DFT results

We ran DFT-HSE06 on interstitial N paired with substitutional Sn on the Hf site in monoclinic hafnium dioxide (space group P2₁/c, #14) (charge +2, spin 1/2, about C1 symmetry, nucleus: O with 4 Hf at 2.08 to 2.25 Å, 2.41 Å from the atom with the most spin) and found that its Fermi contact hyperfine coupling a_iso of ¹⁷O is -11.8 MHz, its axial component of the ¹⁷O hyperfine tensor, (A∥ − A_iso)/2 is -3.38 MHz, its electric quadrupole interaction constant eQV_zz/h of O-17 is -1.16 MHz, its η is 0.55, its net unpaired spin inside the atomic Voronoi polyhedron is 0.018 electrons and its net s-electron spin within the atom's projector augmented-wave sphere is 0.001 electrons.